Calculations on Zr₃Ta₂C₅ (space group R-3m, No. 166) with r²SCAN yield a reflectance (450 nm) of 38 %, a reflectance (550 nm) of 31 %, a reflectance (633 nm) of 27 % and a reflectance (650 nm) of 27 %. Calculations on Yb₂Pb (space group P6₃/mmc, No. 194) with HSE06 yield a calculated band gap of 0.00 eV. Calculations on SrPd₅Sn₃ (space group Cmcm, No. 63) with r²SCAN yield a resistivity times mean free path along worst axis of 27.9 ×10⁻¹⁶ Ω m². With r²SCAN, we obtain for DyCr₂Ge₂ (space group I4/mmm, No. 139) a states at the Fermi level per eV per atom of its element (Dy 5d) of 0.43, a states at the Fermi level per eV per atom of its element (Cr 3d) of 0.51, a states at the Fermi level per eV per atom of its element (Ge 4s) of 0.020 and a states at the Fermi level per eV per atom of its element (Ge 4p) of 0.21. Calculations on Sr₄FeMoO₈ (space group C2/m, No. 12) with r2SCAN+U yield an electron mass (at 2° from [10−1]) of 0.74 m_e and an electron mass (at 2° from [101]) of 0.95 m_e. With r2SCAN+rVV10, we obtain for EuHgBr2 (space group R-3m) a magnetisation of 0.55 T. Calculations on Co₄Ni₃Pt (space group Pmma, No. 51) with r²SCAN yield a net magnetic moment of 1.29 μB/atom. With r2SCAN+rVV10, we obtain for CsTlVS₃ (space group P-1, No. 2) a volume of 29.6 Å³/atom. With r2SCAN+U, we obtain for BaAcCrO₄ (space group I4mm, No. 107) a largest spin moment within a sphere of 2.39 μB. With r²SCAN, we obtain for Ba₆Sn₂Ge (space group P-62m, No. 189) a permittivity at 633 nm (ε1) of 2.8 and a permittivity at 633 nm (ε2) of 15. Calculations on W₂(PO₄)₃ (space group R-3, No. 148) with r2SCAN+U shifted to the HSE06 gap yield a calculated onset above band gap of 0.00 eV, an onset of direct absorption at 10 per μm of 1.49 eV, a direct absorption at 589 nm of 3.5 per μm and an efficiency of an ideal solar cell 0.5 μm thick by direct absorption of 22.2 %. Calculations on NbRhZn (space group P63/mmc) with r²SCAN yield a resistivity times mean free path along worst axis of 9.03 ×10⁻¹⁶ Ω m². With r²SCAN, we obtain for Th₂Au (space group I4/mcm, No. 140) a bulk modulus of 84 GPa. Calculations on SrFe₂AsP (space group I4mm, No. 107) with r²SCAN yield a bulk over shear modulus of 1.65, a longitudinal sound speed of 4.61 km/s, a transverse sound speed of 2.67 km/s, a mean sound speed of 2.96 km/s, a Debye temperature of 331 K and a minimum lattice thermal conductivity of 0.78 W/(m K). Calculations on LiTlHgS2 (space group C2/m) with r2SCAN+rVV10 yield an energy above hull of 55 meV/atom, a cohesive energy of 2.80 eV/atom, a density of 6.67 g/cm³ and a formation energy with spin-orbit coupling of -0.601 eV/atom. Calculations on Mg₃HfZn₄ (space group I4/mmm, No. 139) with r²SCAN yield a states at Fermi level with spin-orbit coupling of 0.34 per eV per atom and a cohesive energy with spin-orbit coupling of 2.25 eV/atom.